Simulation summary

At the DFT (PBEsol) level, MnFeZnAl (space group Pmmm) shows a net spin moment of 1.12 Bohr magnetons per atom.